Computed values

r2SCAN gives an O vacancy with added F near the interface of HfO2 on Si(001) (0.3 Å into the amorphous HfO2 from interface 1, the upper (001) face of Si against HfO2) (remark: one site in one model; shallow levels aren't counted) a stable charge across the gap of Si of 1 e.